Calculated properties

TlCuBiCl6 (C2) | DFT (r2SCAN) | cell length a: 7.013 Å | b-axis lattice constant: 11.39 Å | cell length c: 6.918 Å
Sn₃In₂Ba₃ (Cmcm) | DFT (r2SCAN) | cell length a: 5.015 Å | b-axis lattice constant: 13.22 Å | cell length c: 16.92 Å